Computed values

At the r²SCAN on HSE06 geometries level, an oxygen divacancy (V_O–V_O) in alpha-alumina (net charge -1, spin state S = 1/2, defect symmetry ~Ci) shows a spin population summed over all Al atoms of 0.76 electrons and a spin population summed over all O atoms of 0.24 electrons.